compound; symmetry; system; method; remark; surface energy γ [J/m²]
cubic BaCl2; Fm-3m; (111) surface, 17.1 Å film; DFT (LDA); doubtful: it includes the strain energy of another functional's geometry; 0.33
NaCl-type BaO(110) slab; -; 9.9 Å thin film; rigid-ion Morse (force field); -; 1.00
LiSn; P2/m; (110) surface, 8.1 Å film; SevenNet-l3i5 (machine-learned potential); -; 0.34
Al2LaCeSi2(010) slab; No. 44; 4.3 Å thin film; PET-OMat-S (machine-learned potential); -; 0.94
NiPdMn2(110) slab; No. 123; 6.1 Å thin film; PET-OMat-S (machine-learned potential); -; 1.59
CuGaO2; Pna21; (100) surface, 13.3 Å film; MACE-MPA-0 (machine-learned potential); -; 0.66
Al3PAs2; I-4m2; (100) surface, 6.0 Å film; DFT-r2SCAN; -; 0.97
Ti2SeS; P-6m2; (11-20) surface, 6.6 Å film; PET-OMat-S (machine-learned potential); -; 0.89